Within TASK, SrMoSe4 [I41/a, No. 88] is found to have a computed band gap of 0.84 eV.